Rb3NaO12 [I-42m] was studied in PBE, where its excess enthalpy over a mechanical mixture of I4/mcm NaO<sub>3</sub> and I4/mcm RbO<sub>3</sub> equals 3.619 meV atom⁻¹.